## RhRuSrAs2 (I-4m2)
r2SCAN results
N_4d(E_F) of Sr in states/(eV·Sr atom): 0.41
N_4d(E_F) of Ru in states/(eV·Ru atom): 0.46
N_4d(E_F) of Rh in states/(eV·Rh atom): 0.27
N_4s(E_F) of As in states/(eV·As atom): 0.017
N_4p(E_F) of As in states/(eV·As atom): 0.22

## Ir2PtTe6 (C2/m), 193Ir Mössbauer spectrum
r²SCAN+rVV10 results
Ir Mössbauer isomer shift with respect to iridium metal: -0.61 mm/s

## BSeF (R3m)
r²SCAN+rVV10 shifted to the HSE06 gap results
direct absorption onset at α = 1 μm⁻¹: 5.10 eV
computed onset–gap separation (E_onset − E_gap): 1.04 eV
direct absorption onset at α = 10 μm⁻¹: 5.13 eV
coefficient of direct absorption for 589 nm light: 0.00 per μm
photovoltaic efficiency limit of a 0.5 μm film from direct optical transitions: 0.0 %

## AlZn4Ca2Ge3 (P-4m2)
r2SCAN results
V_zz at the Ca nucleus: 1.16 ×10²¹ V/m²
asymmetry parameter of the electric field gradient at Ca: 0.63
Ca quadrupolar coupling magnitude: 1.14 MHz
highest NQR transition frequency for Ca: 0.235 MHz
V_zz at the Al nucleus: -3.20 ×10²¹ V/m²
asymmetry parameter of the electric field gradient at Al: 0.00

## Tl5FrBr6 (C2/m)
r²SCAN+rVV10 results
minimum Tl–Br interatomic distance: 3.21 Å
minimum Fr–Br interatomic distance: 3.52 Å

## Ga2Pd2Mg (C2/c)
r2SCAN results
average volume per atom: 16.0 A^3/atom

## PtPdFe6 (Cmmm)
r2SCAN results
ΔH_f: -0.09 eV per atom

## Mo8W2Ta (C2/m)
r2SCAN results
Ta 5d orbital occupancy per atom: 3.9
occupied Ta 5d band centre relative to E_F: -2.70 eV
W 5d orbital occupancy per atom: 4.8
occupied W 5d band centre relative to E_F: -3.01 eV
Mo 4d orbital occupancy per atom: 5.2
occupied Mo 4d band centre relative to E_F: -2.88 eV

## Pt8MoV2 (C2/m)
r2SCAN results
ΔH_f: -0.44 eV per atom

## Ni2CsF6 (Fd-3m)
r²SCAN+U results
stiffness matrix element C11: 114 GPa
stiffness matrix element C12: 46.6 GPa
stiffness matrix element C44: 33.4 GPa

## Ba2ZnH6 (Fm-3m)
r2SCAN results
mean Ba Bader volume: 25.6 Å³
mean Zn Bader volume: 11.4 Å³
mean H Bader volume: 10.3 Å³

## CuRuCa (Imma)
r2SCAN results
distance between nearest ruthenium atoms: 2.47 Å
minimum Ru–Cu interatomic distance: 2.66 Å
minimum Ca–Cu interatomic distance: 2.96 Å

## InMg2Sr3 (P-3m1)
r2SCAN results
mean ε2 over 800–2500 nm (interband only, no Drude term): 21

## Ga8Cu3Sc3 (Immm)
r2SCAN results
mean Bader effective charge Q_B of Sc: 1.50 e
mean Bader effective charge Q_B of Cu: -0.34 e
mean Bader effective charge Q_B of Ga: -0.44 e

## Sc4GeAs2S (P2/m)
r2SCAN results
minimum Sc–Ge interatomic distance: 2.69 Å
minimum Sc–S interatomic distance: 2.70 Å
minimum Sc–As interatomic distance: 2.71 Å

## SnPb2S2Cl2 (C2/m)
r²SCAN+rVV10 shifted to the HSE06 gap results
n at 589 nm along the indicatrix axis 20° from the crystallographic c axis: 2.62
refractive index at 589 nm for light polarized along b: 2.75
n (λ = 589 nm, E at 45° to a): 3.16

## MgAgPO4 (I-4)
r2SCAN results
electron band mass: 0.52 mₑ

## ErCaCsBr6 (P312)
r²SCAN+rVV10 shifted to the HSE06 gap results
refractive index n (λ → ∞): 1.69
clamped-ion dielectric permittivity ε(∞): 2.86
index of refraction at 589 nm: 1.72
static electronic birefringence: 0.003
Δn(589 nm): 0.003
ν_d: 34

## CoFe14Cr (Cmmm)
r2SCAN results
saturation magnetisation μ_0M_s: 2.19 T
spin polarisation at the Fermi level: -25 %

## Ni2Na2KO4 (P21/c)
r²SCAN+U results
V_zz at the K nucleus: -2.61 ×10²¹ V/m²
asymmetry parameter of the electric field gradient at K: 0.48
K quadrupolar coupling magnitude: 3.81 MHz
highest NQR transition frequency for K: 1.98 MHz

## MgSb2 (Immm)
r²SCAN+rVV10 results
Drude plasma frequency: 5.41 eV
rms Fermi velocity ⟨v_F²⟩^(1/2): 8.67 ×10⁵ m/s
bulk resistivity × electron mean free path: 16.3 ×10⁻¹⁶ Ω m²
lowest Drude plasma frequency: 4.84 eV
maximum plasma energy ħω_p: 6.34 eV
ρλ product along the best axis: 12.6 ×10⁻¹⁶ Ω m²

## Fe2Sr3O5 (Cmmm)
r²SCAN+U results
electron band mass: 0.52 mₑ

## PtIrSb4 (P21/c), 121Sb Mössbauer spectrum
r2SCAN results
mean IS (vs. InSb): -0.22 mm/s

## BaAgK2Br5 (Cmc21)
r²SCAN+rVV10 results
mean Bader effective charge Q_B of K: 0.86 e
mean Bader effective charge Q_B of Ag: 0.44 e
mean Bader effective charge Q_B of Ba: 1.54 e
mean Bader effective charge Q_B of Br: -0.74 e